Q: What does DFT-LDA give for a neutral interstitial Kr atom (Kr_i) in Se5TeY5 (space group P-1) (33-atom host supercell)?
A: The mean density of states in a window of roughly ±0.4 eV centred on EF is 0.351 states/eV per atom.

Task: estimate the DFT (PBEsol) result for the neutral Zr vacancy (VZr) in C4Ta3Zr (space group R-3m) (32-atom host supercell).
Answer: mean density of states in a window of roughly ±0.4 eV centred on EF 0.285 states/eV per atom

Q: What does OFR2 give for iridium monoboride (IrB) (space group Pnma) (remark: doubtful)?
A: The mean density of states in a window of roughly ±0.4 eV centred on EF is 0.139 states/eV per atom.

Task: estimate the r2SCAN meta-GGA result for substitutional Se on the P site (SeP) in LaP2Y (space group R-3m) (7.14% Se substitution).
Answer: mean density of states in a window of roughly ±0.4 eV centred on EF 0.123 states/eV per atom